formula	symmetry	system	theory	surface energy γ [J/m2]
KMo3Se3	P63/m	(11-20) surface	r2SCAN+rVV10	0.39
CdP2O6N2H6	No. 4	(40-1) slab	r2SCAN+D4	0.67